Relaxed structures from a DFT study of the aqueous cleavage of the Si-O bond of SiF3-OPO(OH)2 (a cluster model of phosphosilicate glass) by water; 3 further explicit waters

They can include metastable forms and fragments. Learned potentials proposed many of the starting structures.

An intermediate (3 F, 10 H, 8 O, 1 P and 1 Si atoms, singlet), relaxed in B3LYP-D4 in a continuum of water:
23
pbc="F F F"
O -1.433 -0.92 -1.434
P -0.526 -1.463 -0.371
O 0.618 -2.39 -0.917
O -1.249 -2.402 0.653
O 0.156 -0.317 0.415
Si 0.146 1.412 0.603
F 0.199 3.074 0.551
F -1.21 1.392 1.6
F 1.22 1.324 1.865
O -2.668 -0.907 2.234
O 1.54 1.427 -0.643
O -0.997 1.539 -0.899
O 2.744 -0.831 -1.32
H 1.455 -1.888 -1.145
H -1.875 -1.891 1.274
H -3.592 -0.788 1.962
H -2.24 -0.039 2.078
H 2.152 2.181 -0.632
H 2.045 0.585 -0.86
H -1.328 0.642 -1.248
H -1.757 2.135 -0.796
H 3.108 -0.795 -2.221
H 3.491 -1.081 -0.75

An intermediate (3 F, 10 H, 8 O, 1 P and 1 Si atoms, singlet), relaxed in B3LYP-D4 in a continuum of water:
23
pbc="F F F"
O -1.689 1.582 -0.333
P -0.645 0.997 0.652
O -1.209 -0.247 1.394
O -0.425 2.096 1.71
O 0.637 0.672 -0.1
Si 1.744 -0.606 -0.675
F 1.91 -1.134 0.856
F 2.826 -1.771 -1.221
F 2.738 0.58 -1.173
O -1.704 -2.206 -0.173
O 1.361 1.676 3.466
O 0.519 -1.194 -1.651
O -1.527 0.431 -2.593
H -1.465 -1.054 0.802
H 0.294 1.912 2.432
H -2.557 -2.109 -0.625
H -1.025 -1.997 -0.85
H 1.016 1.166 4.218
H 2.068 1.124 3.092
H -0.77 -0.175 -2.412
H 0.794 -1.927 -2.225
H -1.664 1.166 -1.285
H -1.227 1.018 -3.305

The reactants' complex (3 F, 10 H, 8 O, 1 P and 1 Si atoms, singlet), relaxed in B3LYP-D4 in a continuum of water:
23
pbc="F F F"
O 1.414 -0.525 2.178
P 1.181 0.791 1.384
O 2.091 1.88 1.764
O -0.326 1.208 1.474
O 1.365 0.395 -0.161
Si 1.708 -0.718 -1.251
F 0.775 -1.993 -1.246
F 3.157 -1.296 -0.934
F 1.826 -0.105 -2.701
O -0.331 -2.335 1.859
O -0.984 2.756 -1.011
O -1.905 -0.583 0.478
O -0.905 0.152 -1.879
H -1.682 -0.415 -0.479
H -1.008 0.519 1.149
H -0.995 -1.858 1.304
H 0.72 -1.293 2.063
H -0.247 3.326 -1.282
H -0.931 1.129 -1.732
H -2.865 -0.483 0.569
H 0.002 -3.059 1.306
H -0.777 2.504 -0.093
H -1.283 0.001 -2.758
